Simulation summary

rutile (titanium dioxide), Mn on the Ti site, spin magnetic moments of 4 and 5 μB in charge states -1 and -2, respectively / DD-r2SCAN (remark: depends on the cell's size; such values missed their lab check) / E_opt (vertical), electron photoionization to the conduction band from charge -2: 2.27 eV
CaF2 in Fm-3m, Y on Ca's site, net spin 1 μB at charge 0 and 0 μB at charge -1, in a metastable form at charge 0 / HSE06 (remark: one charge is never the lowest (negative U); such energies were too low in their lab check) / E_opt (vertical), electron photoionization to the conduction band from charge -1: 2.45 eV / vertical luminescence energy for valence-band hole capture, initial defect charge -1: 6.99 eV
cubic Y2O3 in Ia-3, vacancy of Y, on the Y site with 6 O neighbours at a mean 2.28 Å, net spin 2 μB at charge +1 and 1 μB at charge 0 / r2SCAN (remark: the host also self-traps holes; such energies were too low in their lab check) / vertical absorption energy for exciting a valence band electron to the defect at charge +1: 0.88 eV
h-BN in P63/mmc, N on B's site, net spin 0 μB at charge 0 and 1 μB at charge -1 / r2SCAN (remark: the same atoms are lower as another defect; such energies were too low in their lab check) / E_opt (vertical), electron photoionization to the conduction band from charge -1: 2.35 eV / vertical luminescence energy for valence-band hole capture, initial defect charge -1: 2.44 eV